formula  symmetry  case  theory  lattice constant a [Å]  lattice constant b [Å]  lattice constant c [Å]  mean distance from the doped site to its 4 nearest neighbours [Å]  change in volume per atom [%]
In2GaAl2Sb5  Cm  Cd substituting for In, 1 in 6  r²SCAN  7.698  22.40  4.444  2.787  -0.365